Calculated properties

## MoReS4, 2D slab, -0.5% uniaxial strain along the shortest lattice vector
DFT-PBE results
density of states N(E) averaged over approximately EF ± 0.2 eV: 0.477 states/eV per atom

## ZrSnO4 (space group P-3m1), +0.75% biaxial strain in the (0001) plane
PBE+D3(BJ) results
a: 3.271 Å
c: 9.092 Å
density ρ: 5.400 g/cm3
average nearest-neighbor distance ⟨dNN⟩: 2.126 Å
shortest center-to-vertex distance in the Sn coordination polyhedron: 2.132 Å
largest Sn–ligand distance in the first coordination shell: 2.132 Å

## BaSrRu2O6 (space group Imm2)
SevenNet-0 (machine-learned potential) results
E_f: -1.77 eV atom⁻¹

## Si2C3 (space group I-4m2)
DFT (LDA) results
effective mass of electrons: 0.37 m_0

## Cs2SnCdCl6 (space group P4/mmm), P = 8 GPa
DFT-PBEsol results
volume per atom: 25.8 Å³ per atom

## HfTi3O8 (space group Immm), +2.4% biaxial strain in the (001) plane
DFT-r2SCAN results
volume per atom: 11.4 Å³ per atom

## NbW4 (space group Fmmm)
DFT-PBEsol results
volume per atom: 16.0 Å³ per atom

## V2GeO4F2 (space group Pnma)
DFT-HSE06 results
magnetic moment: 0.44 Bohr magnetons per atom